{"formula": "TlGa2AlP4", "sg": "Cm, No. 8", "case": "external pressure of 1.5 GPa", "xc": "GFN1-xTB (tight binding)", "volume [Å³ per atom]": 23.7}